Formula  Symmetry  Method  per-atom electron population of the occupied Sb(5s) states  Occupied Sb 5s band centre relative to E<sub>F</sub> [eV]  per-atom electron population of the occupied Sb(5p) states  Occupied Sb 5p band centre relative to E<sub>F</sub> [eV]
Ba<sub>2</sub>BiSb  No. 38  r²SCAN+rVV10  1.8  -8.81  4.4  -1.99